At the optB88-vdW on rev-vdW-DF2 geometries level, an ordered monolayer of the aminosilane C16H37NSi (O-H* + R-SiMe2(NMe2) → O-SiMe2R* + HNMe2, R = dodecyl) on α-quartz SiO2(0001) surface with a geminal silanol density of 9.7 nm⁻² (surface density 2.44 molecules per nm², 2 in each cell) (remark: not checked against measurements) shows a grafting energy per molecule from the vapour onto the ungrafted surface (favourable when negative) of -1.78 eV.

At the r2SCAN+rVV10 level, a free-standing (112) film of 8 cation layers cut from tetragonal (P42/nmc) ZrO2 (indexed on a 3.6 × 3.6 × 5.2 Å cell, with 3 HF taken up on each face per 37 Å² cell) (remark: not checked against measurements; it may have no barrier to the lower form; only metastable) shows a cation-plane spacing d(1–2), numbered from the outermost plane, mean of top and bottom of 1.727 angstrom, a cation-plane spacing d(2–3), numbered from the outermost plane, mean of top and bottom of 1.926 angstrom, a cation-plane spacing d(3–4), numbered from the outermost plane, mean of top and bottom of 1.784 angstrom and a cation-plane spacing d(4–5), numbered from the outermost plane, mean of top and bottom of 1.863 angstrom.

According to HSE06 on r2SCAN geometries, an O atom (bonded to 3 In and 1 Zn; 3.77 Å from the defect) at interstitial H (charge -1; as a hydroxyl; nearest metals Zn at 2.3 Å, In at 2.5 Å, In at 2.6 Å, In at 2.8 Å and In at 2.8 Å) in non-crystalline In-Zn oxide of metal composition In:Zn = 1:1 (remark: such values missed their lab check; a learned potential made the glass; metals trap two of the electrons, and in HSE06 such forms are almost never as stable as charge +1; includes a lasting rearrangement of the glass; the sign means little, as η is near 1) has a ¹⁷O QCC (C_Q) of 1.45 MHz.

According to DFT-PBEsol, cobalt disilicide (Fm-3m, cubic) (fluorite-type structure, under a constant hydrostatic pressure of 4 GPa, in shear on (001) along [110], other stresses relaxed, stress and strain counted from the hydrostatic state) (remark: not checked against measurements; in r2SCAN an instability sets in before the peak) has a theoretical strength in shear τ_th (first local maximum of the Cauchy stress) of 26.5 GPa and an engineering shear strain γ_m corresponding to the stress maximum of 35 %.

At the ωB97X-D3(BJ) level, gaseous RuMeCl (name: chloro(methyl)ruthenium) (remark: a ground state's spin is unsure) shows a Hirshfeld partial charge on ruthenium of 0.54 e, a Hirshfeld charge of the methyl ligand of -0.21 e, a Hirshfeld partial charge on chlorine of -0.33 e, an integrated spin density on the Ru atom (Hirshfeld partitioning) of 3.56, a Hirshfeld spin population on the methyl ligand of 0.21 and an integrated spin density on the Cl atom (Hirshfeld partitioning) of 0.23.

According to r2SCAN + Boltzmann transport with a constant mean free path, delta-AuSn (P6_3/mmc, hexagonal) (structure optimized with r2SCAN) (remark: not checked against measurements) has a transverse Lorentz-force magnetoresistance Δρ/ρ (mean over three axes, B × MFP = 100 T nm) of 0.80 %, a transverse Lorentz-force magnetoresistance Δρ/ρ (mean over three axes, B × MFP = 1000 T nm) of 29 %, an orbital LMR at B × MFP = 100 T nm (mean of three axes) of 0.40 % and an orbital LMR at B × MFP = 1000 T nm (mean of three axes) of 13 %.

According to optB88-vdW//PBE0-D3(BJ), the gas-phase reaction Ru(cod)(CO)3 → Ru(cod)(CO)2 + CO (cod: 1,5-cyclooctadiene) (remark: the same calculation in ωB97M-V missed its lab check) has an enthalpy of reaction at 298 K of 137.7 kJ mol⁻¹.

At the r2SCAN+rVV10 level, Ni adatom on freestanding pristine 1H-MoS2 monolayer, biaxially stretched by 4% (remark: this method missed its lab check) shows an E_b at the lowest-energy site, relative to the free atom (positive = bound) of 3.43 eV, an energy at the penetration transition state, referenced to the free atom of -1.41 eV, an energy relative to bulk Ni at its deepest site of 1.41 eV and a transition-state energy for passing through the sheet, relative to bulk Ni of 3.43 eV.

According to PBE0-D3(BJ), the gas-phase reaction ScF3 → ScF2 + F (remark: not checked against measurements) has a bond dissociation enthalpy, ΔH_298 of 642.5 kJ mol⁻¹ and a ΔS(298 K, 1 bar) for the reaction of 137 J/(mol K).

At the DFT-r2SCAN level, Na on B's site in cubic BAs (F-43m) (remark: this charge state isn't settled) shows a QTAIM charge of the Na atom with the defect in the 0 charge state of 0.78 e.

According to r2SCAN-D4/SMD//B3LYP-D4, the Si-N cleavage reaction in the SiN_x wet etch by aqueous HF (model cluster Si(NH2)3-NH2) (extra explicit waters: 3, etchant: 1 M, mechanism: associative) (remark: this method missed its lab check; the change with temperature is unreliable; ωB97M-V's Si-N barriers are far below those from measured etch rates) has a lg(k/s⁻¹) per bond from Eyring theory at 80 °C and c(etchant) = 1 mol/L of 10.0.

At the ωB97M-V//ωB97X-D3(BJ) level, the gas-phase dissociative ionization e⁻ + Si(O)HMe → SiHMe + O⁺ + 2 e⁻ (remark: not checked against measurements) shows a reaction threshold energy from thermochemistry at 0 K of 20.19 eV.

At the r2SCAN-D4//ωB97X-D3(BJ) level, gaseous MoHF (name: fluorohydridomolybdenum) (remark: not checked against measurements; an electronic state is unsure) shows a vertical detachment energy of the anion of 2.31 eV.

At the optB88-vdW//r2SCAN+rVV10 level, methoxo(methyl)bis(methylcyclopentadienyl)hafnium adsorbed on a full inhibitor layer of butylphosphonic acid (bound by BuPO3H2 → PC4H10O3* + ½ H2; 5.4 per nm²) on clean Cu(111) surface (1.48 nm² surface unit cell) (remark: not checked against measurements) shows a ΔE_ads for the molecularly adsorbed state (negative = stable) of -0.77 eV.

At the r2SCAN-D4/SMD//B3LYP-D4 level, the aqueous oxidation of the Ge-Ge bond of Ge(SiH3)2(OH)-GeH3 (a cluster model of SiGe) by HO2⁻ (one-step oxidation, [etchant] = 1 M, 3 extra explicit H2O) (remark: this method missed its lab check; the change with temperature is unreliable; ωB97M-V's barriers for Ge and SiGe are far above those from measured etch rates) shows a lg(k/s⁻¹) per bond from Eyring theory at 80 °C and c(etchant) = 1 mol/L of 6.1.

At the HISS level, a dangling-bond center Ga2Al≡As• near the interface between Al2O3 and an As-terminated GaAs(001) substrate (1.0 Å into the GaAs from interface 2, the lower As-terminated (001) face of GaAs against Al2O3, total charge 0, reaction: As• + H2 → As-H + H) (remark: one path at one site in one model; the released atom ends up bonded, not free; not checked against measurements) shows an energy of the initial state relative to the neutral passivated site alone and a free H atom of -1.47 eV and an energy of the transition state relative to the neutral passivated site alone and a free H atom of -0.80 eV.

According to r2SCAN+rVV10, a SrRuO3/t-PbTiO3 (P4mm)/SrRuO3 (001) junction with RuO2-terminated electrodes at zero bias (short circuit) (17 cation planes thick, ending in PbO, cubic perovskite SrRuO3 strained to fit the film, abrupt single-domain model, at the interface that the polarization points away from) (remark: not checked against measurements) has a 2D density of O(film)···Ru(electrode) close contacts of 6.6 per nm², a d_min(O_film–Ru_electrode) of 1.93 angstrom and a mean contact distance d(O_film–Ru_electrode) of 1.93 angstrom.

According to ωB97M-V//PBE0-D3(BJ), the gas-phase reaction PI3 + H2O → PI2(OH) + HI (remark: not checked against measurements) has an enthalpy of reaction at 298 K of -5.9 kJ mol⁻¹, a Gibbs free energy of reaction at 298 K and 1 bar of -7 kJ mol⁻¹, a Gibbs free energy of reaction at 500 K and 1 bar of -9 kJ mol⁻¹ and a Gibbs free energy of reaction at 700 K and 1 bar of -12 kJ mol⁻¹.

At the DD-PBE0 on HSE06 geometries level, the O(i)–V(Si) center in 4H-silicon carbide (4H polytype, charge +1, spin 1/2, on the hexagonal site of Si, about Cs symmetry, nucleus: Si with 4 C at 1.88 to 1.89 Å, 4.59 Å from the atom with the most spin) (remark: a lower, rearranged state exists; the isotropic part lacks core polarization) shows an isotropic part of the ²⁹Si hyperfine tensor of -6.12 MHz and an axial spin-dipolar term b of the ²⁹Si A-tensor (A∥ = a_iso + 2b) of -1.33 MHz.

According to B3LYP-D4/C-PCM with 12 explicit outer waters, aqueous [Zn(C2H7NO)(OH)(H2O)]⁺ (tetrahedral, singlet, ligand bound by 1 alcohol OH and 1 amine N, protonated at coordinated alcohol O; ligand, in any protonation state: ethanolamine) has a mean Zn–N_amine distance of 2.033 angstrom, a mean bond length from Zn to the ligand's alcohol OH of 2.107 Å, a mean zinc–oxygen distance for coordinated OH⁻ of 1.926 angstrom, a mean bond length ⟨Zn–O_w⟩ of 1.991 angstrom, a no. of H-bonds donated to outer H₂O of 6 and a number of hydrogen bonds accepted from outer-sphere water molecules of 3.

At the r2SCAN-D4//ωB97X-D3(BJ) level, the gas-phase reaction e + RhOI → RhO + I⁺ + 2e (remark: not checked against measurements; includes a large, rough spin-orbit shift) shows a reaction threshold energy from thermochemistry at 0 K of 12.90 eV.

According to DFT-r2SCAN, a substrate-free layer, 1.12 nm thick, parallel to the (101) plane of copper dialuminide (I4/mcm, tetragonal) (18-atomic-layer slab, Al-terminated on both sides, unrelaxed spacing of 0.34 Å to the subsurface Cu layer) (remark: not checked against measurements; partly reconstructed from the ideal cut) has an energy ΔE above the bulk crystalline phase (T = 0 K) of 0.195 eV per atom and an excess energy normalized by the nominal surface area at 0 K of 1.22 J m⁻².

According to r2SCAN+rVV10//rev-vdW-DF2, CH3CH(CH3)O* ⟶ CH3CHCH3* + O* at the Al-terminated (110) facet of γ-phase TiAl (remark: not checked against measurements; the slab's lower magnetic state isn't used) has a reaction energy E_rxn, non-interacting separate adsorbates of -0.81 eV.

According to B2GP-PLYP-D3(BJ)//ωB97X-D3(BJ), the process e⁻ + SiF2(OSiH3) → SiF2⁻ + SiH3O (DEA, gas phase) (remark: not checked against measurements) has a reaction threshold energy from thermochemistry at 0 K of 3.48 eV.